{"compound": "titanium tantalum boride TiTaB2", "space_group": "No. 11", "system": "(11-2) slab", "method": "r2SCAN meta-GGA", "surface energy [J/m²]": 3.5}
{"compound": "Ca-Pt-Be compound CaPt2Be2", "space_group": "No. 139", "system": "(103) slab", "method": "DFT-LDA", "surface energy [J/m²]": 1.7}
{"compound": "BiInSe3", "space_group": "R3m", "system": "(0001) surface", "method": "r2SCAN+rVV10", "surface energy [J/m²]": 0.2}
{"compound": "WZ InP(21-30) surface", "method": "r2SCAN+rVV10", "surface energy [J/m²]": 0.8, "experiment": "InP (F-43m): surface energy = 0.86 J/m² (single crystal, (110) face, indentation bend fracture)"}
{"compound": "yttrium ruthenium silicide YRu2Si2", "space_group": "No. 139", "system": "(001) slab", "method": "r2SCAN+rVV10", "surface energy [J/m²]": 1.9}
{"compound": "Li3Pd2Be13", "space_group": "P-6m2", "system": "(10-10) surface", "method": "r2SCAN meta-GGA", "surface energy [J/m²]": 1.8}
{"compound": "B4F4H16P4(1-10) surface", "space_group": "No. 1", "method": "r2SCAN+rVV10", "remark": "perhaps lowered by a distortion", "surface energy [J/m²]": 0.2}
{"compound": "cesium thallium tin sulfide CsTl3Sn4S6", "space_group": "No. 4", "system": "(10-1) slab", "method": "r2SCAN meta-GGA", "remark": "perhaps lowered by a distortion", "surface energy [J/m²]": 0.2}
{"compound": "Sc-Mg-Al compound ScMgAl2", "space_group": "No. 139", "system": "(213) slab", "method": "r2SCAN+rVV10", "surface energy [J/m²]": 1.3}
{"compound": "tantalum beryllium boride TaBeB", "space_group": "No. 119", "system": "(118) slab", "method": "r2SCAN meta-GGA", "surface energy [J/m²]": 3.7}
{"compound": "vanadium chromium manganese silicide V2CrMnSi", "space_group": "No. 160", "system": "(10-11) slab", "method": "r2SCAN meta-GGA", "remark": "may be polar", "surface energy [J/m²]": 2.7}
{"compound": "barium calcium silicide BaCaSi", "space_group": "No. 62", "system": "(101) slab", "method": "r2SCAN meta-GGA", "surface energy [J/m²]": 0.6}
{"compound": "L10 PdZn", "space_group": "P4/mmm", "system": "(110) surface", "method": "r2SCAN meta-GGA", "surface energy [J/m²]": 1.5}
{"compound": "palladium mercury arsenide PdHgAs", "space_group": "No. 139", "system": "(100) slab", "method": "DFT (PBEsol)", "surface energy [J/m²]": 0.7}
{"compound": "copper gold tantalum telluride CuAu2TaTe4", "space_group": "No. 144", "system": "(10-11) slab", "method": "r2SCAN meta-GGA", "remark": "may be polar", "surface energy [J/m²]": 0.4}
{"compound": "As4CdGa6Se4(110) surface", "space_group": "No. 216", "method": "r2SCAN+rVV10", "remark": "may be polar", "surface energy [J/m²]": 0.7}
{"compound": "GeH2K2(001) surface", "space_group": "No. 2", "method": "r2SCAN meta-GGA", "surface energy [J/m²]": 0.1}
{"compound": "calcite LuBO3", "space_group": "R-3c", "system": "(10-14) surface", "method": "r2SCAN meta-GGA", "surface energy [J/m²]": 1.0}
{"compound": "magnesium mercury telluride Mg3HgTe4", "space_group": "No. 215", "system": "(100) slab", "method": "r2SCAN meta-GGA", "surface energy [J/m²]": 0.5}
{"compound": "B2F7NO(010) surface", "space_group": "No. 4", "method": "r2SCAN+rVV10", "surface energy [J/m²]": 0.2}
{"compound": "manganese nickel arsenide MnNiAs", "space_group": "No. 189", "system": "(10-11) slab", "method": "r2SCAN meta-GGA", "surface energy [J/m²]": 1.1}
{"compound": "LiSb3O8", "space_group": "P21/c", "system": "(101) surface", "method": "r2SCAN meta-GGA", "surface energy [J/m²]": 1.5}
{"compound": "zinc sulfide ZnS", "space_group": "No. 136", "system": "(110) slab", "method": "r2SCAN meta-GGA", "surface energy [J/m²]": 0.5}
{"compound": "BC14NSi16(100) surface", "space_group": "No. 1", "method": "r2SCAN meta-GGA", "remark": "may be polar", "surface energy [J/m²]": 3.0}